Calculated properties

1. cubic MgZn$_{3}$Se$_{4}$ (space group No. 215), P$_{Mg}$ center, atomically ordered alloy: r2SCAN d$_{NN}$(P–Se) at q = +3 2.27 Å, P displacement from the ideal lattice site, charge state +3 0.03 Å, d$_{NN}$(P–Se) at q = +2 2.42 Å, P displacement from the ideal lattice site, charge state +2 0.01 Å, d$_{NN}$(P–Se) at q = +1 2.53 Å, P displacement from the ideal lattice site, charge state +1 0.00 Å